Compound; Space group; Case; Method; Remark; Result
Ga2NAs; R3m; neutral N vacancy, 28-atom cell, from the pure elements; PET-OMAD-S (machine-learned potential); -; E_f 0.52 eV
TaNb4Mn5; P4/mmm; (101) surface, 5.9 Å film; WC; -; computed band gap E_g 0.00 eV
Sc2Ir3Ga; P-3m1; (10-10) surface, 3.8 Å film; HSE06; doubtful; computed E_g (direct) 0.364 eV
Zr2WPdSi4; Pm; -; r2SCAN; -; average volume per atom 15.9 Å³ per atom
InTi₈; I4/mmm; -; HSE06; -; average DOS within approximately ±0.2 eV of the Fermi level 0.561 states/eV per atom
AlB₅N₆(100) surface; C2; film thickness 11.9 Å; PBEsol+D3(BJ); -; electron affinity χ 4.83 eV
Ca2RuIrSn4; Amm2; Hf substituting for Ca (next to 3 Ir and 10 Sn), 1 in 8; r2SCAN+SOC; -; substitutional energy 1.17 eV
Al₂Ga₃PAs₄; Cm; -; PBEsol; -; bulk elastic modulus 73 GPa
CsIF; I4/mmm; (101) surface, 8.5 Å film; r2SCAN+D3(BJ); doubtful: it includes the strain energy of another functional's geometry; surface energy σ 0.21 J/m²
Pd₈MnV₂(001) surface; C2/m; film thickness 11.7 Å; r2SCAN; -; workfunction 4.32 eV
InNb₃; P4/mmm; neutral Nb on the In site, 32-site supercell; SOGGA; -; average DOS within approximately ±0.4 eV of the Fermi level 0.757 states/eV per atom
MgBaO₂(010) surface; Pnma; film thickness 8.7 Å; PBEsol; -; E_vac − E_VBM 3.73 eV